A surface O atom (bonded to H and 2 Hf; donating an H bond to F; 0.1 Å above the adsorbate-free surface's top heavy atom) beside reacted HF (split into F (on Hf) and H (on O)) on clean monoclinic HfO<sub>2</sub>(001) slab (coverage 0.95 per nm²) was studied in HSE06 ΔSCF on r2SCAN+rVV10 geometries (remark: its lab check passed, but had no case like this; the surface is metastable, as it has a lower form; other products may be lower), where its core-level O 1s binding energy (from the vacuum level of the adsorbate-free surface, calibrated to one measured line) equals 537.49 eV and its core-level O 1s binding-energy shift (relative to the substrate's own line) equals 1.45 eV.
Within HSE06 ΔSCF on r2SCAN+rVV10 geometries, a surface O atom (bonded to 2 Si; 1.9 Å below the surface's top heavy atom; one of 4 alike) of α-cristobalite-type SiO<sub>2</sub>(101) with a surface chlorine concentration of 4.9 × 10¹⁸ atoms m⁻² (remark: its lab check passed, but had no case like this) is found to have a core-level O 1s binding energy (from the vacuum level, calibrated to one measured line) of 538.46 eV and a core-level O 1s binding-energy shift (relative to the substrate's own line) of 0.05 eV.
Within r2SCAN ΔSCF on r2SCAN+rVV10 geometries, a surface O atom (bonded to H and 2 Al; donating an H bond to O; 2.5 Å below the adsorbate-free surface's top heavy atom) beside reacted SiCl2 (turned into Cl2HOSi (with OH from the slab, on Al)) on a-Al<sub>2</sub>O<sub>3</sub> functionalized with OH at 7.2 groups/nm² (coverage 0.90 per nm²) (remark: its lab check passed, but had no case like this; one small patch, and a learned potential made the glass; the surface is metastable, as it has a lower form; other products may be lower) is found to have a core-level O 1s binding energy (from the vacuum level of the adsorbate-free surface, calibrated to one measured line) of 537.83 eV, a core-level O 1s binding-energy shift (relative to the substrate's own line) of 1.79 eV, an initial-state part of the O 1s shift (relative to the substrate's own line) of 1.28 eV and a final-state (screening) part of the O 1s shift (relative to the substrate's own line) of 0.51 eV.
A surface O atom (bonded to Ga, Zn and In, and to In of the adsorbate; 1.8 Å below the adsorbate-free surface's top heavy atom) beside intact adsorbed InCl3 on bare a-InGaZnO<sub>4</sub> (coverage 0.86 per nm²) was studied in PBEsol ΔSCF on r2SCAN+rVV10 geometries (remark: its lab check passed, but had no case like this; one small patch, and a learned potential made the glass), where its core-level O 1s binding energy (from the vacuum level of the adsorbate-free surface, calibrated to one measured line) equals 536.55 eV and its core-level O 1s binding-energy shift (relative to the substrate's own line) equals 0.46 eV.